According to hybrid DFT (HSE06), N on C's site next to a vacancy of C in C (Fd-3m) (charge 0, spin 1/2, about Cs symmetry, nucleus: C with 4 C at 1.54 to 1.56 Å, 2.43 Å from the atom with the most spin, mean of 2 alike) (remark: may be spin-contaminated) has an isotropic ¹³C hyperfine coupling a of 31.8 MHz, an axial ¹³C hyperfine coupling b (A∥ = a + 2b) of 4.73 MHz, a net spin on the atom (in its Voronoi cell) of 0.036 electrons, a net s spin on the atom (in its PAW sphere) of 0.005 electrons and a net p spin on the atom (in its PAW sphere) of 0.023 electrons.

At the hybrid DFT (HSE06) level, S on C's site in 4H-SiC (P63mc) (4H polytype, charge +1, spin 1/2, on the hexagonal site of C, about Cs symmetry, nucleus: C with 4 Si at 1.84 to 1.89 Å, 1.84 Å from the atom with the most spin) shows an isotropic ¹³C hyperfine coupling a of 36.1 MHz, an axial ¹³C hyperfine coupling b (A∥ = a + 2b) of 0.79 MHz, a net spin on the atom (in its Voronoi cell) of 0.027 electrons and a net s spin on the atom (in its PAW sphere) of 0.005 electrons.

According to hybrid DFT (HSE06), the (C_O–Ge_Zr) defect complex in monoclinic zirconium(IV) oxide (No. 14) (charge -1, spin 1/2, on the O site with 4 Zr at a mean 2.21 Å, about C1 symmetry, nucleus: C with 1 Ge at 1.91 Å and 3 Zr at 2.32 to 2.50 Å, part of the defect and with the most spin) (remark: this charge is never the stable one) has an isotropic ¹³C hyperfine coupling a of 46.5 MHz, an axial ¹³C hyperfine coupling b (A∥ = a + 2b) of 61.5 MHz, a net spin on the atom (in its Voronoi cell) of 0.733 electrons, a net s spin on the atom (in its PAW sphere) of 0.019 electrons and a net p spin on the atom (in its PAW sphere) of 0.353 electrons.